First-principles data

GGA-PBEsol gives the (010) surface of Cd4S2SeTe (Cm) (8.6 Å film) a surface energy of 0.28 J/m².

GGA-PBEsol predicts that a (11-20) slab of trigonal InGaSb2 (P3m1) (4.4 Å thick film) has a surface energy of 0.38 J/m².

GGA-PBE gives the (010) surface of HfZrN2 (C2/m) (4.8 Å film) a surface energy of 2.71 J/m².

GGA-PBEsol gives a (001) slab of rock salt ZrN (Fm-3m) (13.7 Å thick film) a surface energy of 1.58 J/m².

PET-OMat-S (machine-learned potential) predicts that a (10-10) slab of trigonal CuNiTe2 (P-3m1) (10.8 Å thick film) has a surface energy of 0.35 J/m².

GGA-PBE gives a (010) slab of orthorhombic Nb2SnS (Imm2) (7.1 Å thick film) a surface energy of 1.53 J/m².

LAK gives a (11-20) slab of rhombohedral Al2AsSb (R3m) (6.3 Å thick film) (remark: doubtful: it includes the strain energy of another functional's geometry) a surface energy of 0.74 J/m².

GGA-PBE predicts that a (11-20) slab of trigonal TaNbC (P3m1) (6.2 Å thick film) (remark: doubtful: it includes the strain energy of another functional's geometry) has a surface energy of 3.47 J/m².

PBEsol+D3(BJ) predicts that a (100) slab of β-tin-type InSb (I-4m2) (8.7 Å thick film) (remark: doubtful: it includes the strain energy of another functional's geometry) has a surface energy of 0.80 J/m².

PET-OMat-S (machine-learned potential) gives a (11-20) slab of trigonal TiMoN2 (P-3m1) (9.9 Å thick film) a surface energy of 1.99 J/m².

DFT-LDA gives a (110) slab of CsCl-type CoAl (14.1 Å thick film) (remark: doubtful: it includes the strain energy of another functional's geometry) a surface energy of 2.52 J/m².

revPBE predicts that a (10-10) slab of rhombohedral AlCu (R-3m) (5.6 Å thick film) (remark: doubtful: it includes the strain energy of another functional's geometry) has a surface energy of 1.18 J/m².

EAM (force field) gives a (010) slab of orthorhombic W4Mo (Fmmm) (9.0 Å thick film) a surface energy of 2.49 J/m².

r²SCAN predicts that the (001) surface of Ta (Im-3m) (10.0 Å film) (remark: doubtful: it includes the strain energy of another functional's geometry) has a surface energy of 2.64 J/m². In the lab, Ta (Im-3m) shows a mean surface energy of 2.5 J/m² (at the melting point).

GGA-PBE predicts that the (110) surface of NiCuAl2 (P4/mmm) (8.3 Å film) has a surface energy of 1.26 J/m².

SevenNet-0 (machine-learned potential) gives the (100) surface of ZrNiGe2 (Pmn21) (5.9 Å film) a surface energy of 1.17 J/m².